Simulation summary

an O vacancy near the interface of monoclinic HfO2(001) on amorphous SiO2, 4.8 Å into the amorphous SiO2 from interface 1, at a site bonded to 2 Si; TASK (remark: one site in one model; shallow levels aren't counted); stable charge with the Fermi level at the VBM of monoclinic HfO2 2 e; stable charge with the Fermi level at the CBM of monoclinic HfO2 0.00 e